{"formula": "Sr2MgGa7", "sg": "P-4m2, no. 115", "case": "neutral Ga vacancy (V_Ga) (site 4 of 5), 30-atom simulation cell, with respect to the elemental phases", "xc": "PET-OMat-S (machine-learned potential)", "defect formation energy [eV]": 1.05}